Simulation summary

When LiZn2GaAl (space group #119) is calculated with r²SCAN, the lowest optical phonon at the zone centre (negative if imaginary) is 100.2 cm⁻¹. We ran r²SCAN on AgPN2 (space group #122) and found that its lowest optical phonon at the zone centre (negative if imaginary) is 98.48 cm⁻¹.